Calculated properties

B4N5Sc (No. 160); DFT (PBE); orientationally averaged effective hole mass (harmonic average): 0.743 mₑ
Li2TaNbO6 (R3), -1.5% biaxial strain in the (0001) plane, other dimensions held; DFT (PBEsol); orientationally averaged effective hole mass (harmonic average): 1.716 mₑ; elastic strain energy: 5.935 meV per atom; mean biaxial stress (tension positive): -5.308 GPa
Mg5Se2Te3 (I-4m2); RPBE (remark: doubtful); orientationally averaged effective hole mass (harmonic average): 0.520 mₑ
ferroelectric orthorhombic HfO2, under +1.5% shear between [100] and [010]; LAK; orientationally averaged effective hole mass (harmonic average): 1.971 mₑ
cinnabar-type HgSe, fixed HgS cell; DFT-LDA; orientationally averaged effective hole mass (harmonic average): 0.551 mₑ [measured: unstrained HgSe (zinc blende, F-43m): hole mass = 0.78 m_e]
SnGeO4 (Pmn21), +2% biaxial strain in the (010) plane; DFT (PBE); orientationally averaged effective hole mass (harmonic average): 3.113 mₑ; mean biaxial stress (tension positive): 5.509 GPa
MoSe12W3 (No. 75); DFT (PBEsol); orientationally averaged effective hole mass (harmonic average): 0.603 mₑ
YScInN3 (P3m1); AM05 (remark: doubtful); orientationally averaged effective hole mass (harmonic average): 0.425 mₑ
SnSiO4 (C2); DFT (PBE) (remark: doubtful); orientationally averaged effective hole mass (harmonic average): 6.438 mₑ
BaPbHfZrO6 (Pmmm), -1% uniaxial strain along [010]; DFT (PBEsol) (remark: doubtful); orientationally averaged effective hole mass (harmonic average): 0.554 mₑ
Pb2ZrSnO6 (R3m), -1.6% biaxial strain in the (0001) plane; DFT-LDA; orientationally averaged effective hole mass (harmonic average): 0.789 mₑ; mean biaxial stress (tension positive): -4.670 GPa
MoNbO8V (No. 8), +1% uniaxial strain parallel to [001]; DFT (r2SCAN); orientationally averaged effective hole mass (harmonic average): 2.099 mₑ; elastic strain energy: 0.335 meV per atom; σ (uniaxial, tension positive): 1.136 GPa
AsB3O6 (C2); DFT (PBEsol); orientationally averaged effective hole mass (harmonic average): 3.175 mₑ
SSe3W2, freestanding sheet, ε_biax = +1% in plane; DFT (PBE); orientationally averaged effective hole mass (harmonic average): 0.427 mₑ; elastic strain energy: 2.746 meV per atom; average in-plane stress (tensile positive): 1.443 N/m
hexagonal diamond (C); rSCAN; orientationally averaged effective hole mass (harmonic average): 0.422 mₑ [measured: C (diamond, Fd-3m): hole mass = 0.75 m_e (Hall effective mass)]
HfSSe, freestanding sheet, uniaxial strain of +3.2% parallel to the shortest primitive vector; DFT (PBEsol); orientationally averaged effective hole mass (harmonic average): 0.193 mₑ; elastic strain energy: 8.530 meV per atom; uniaxial stress (tension positive): 2.214 N/m
Bi2O6RuTi (No. 146); DFT (r2SCAN); orientationally averaged effective hole mass (harmonic average): 1.648 mₑ
HfO5W (No. 25); DFT (r2SCAN) (remark: doubtful); orientationally averaged effective hole mass (harmonic average): 1.169 mₑ
Ga3InS2Se2 (No. 156), +3% (0001) biaxial strain; DFT-LDA (remark: doubtful: the gap is so narrow that the bands may be inverted); orientationally averaged effective hole mass (harmonic average): 0.111 mₑ
HgNa2O2 (No. 139), +0.8% (001) biaxial strain; DFT (PBE) (remark: doubtful); orientationally averaged effective hole mass (harmonic average): 1.957 mₑ
MgHfO3 (Cmce); DFT (PBE); orientationally averaged effective hole mass (harmonic average): 1.459 mₑ
KLaMg2O4 (No. 123); DFT (PBEsol) (remark: doubtful); orientationally averaged effective hole mass (harmonic average): 1.581 mₑ
Al2GaN3 (No. 156), +1.5% (10-10) biaxial strain; GLLB-SC (remark: doubtful); orientationally averaged effective hole mass (harmonic average): 0.605 mₑ
cubic O2Ti (No. 225); revPBE; orientationally averaged effective hole mass (harmonic average): 0.573 mₑ [measured: O2Ti (anatase, I41/amd): hole mass = 0.8 m_e (298 K)]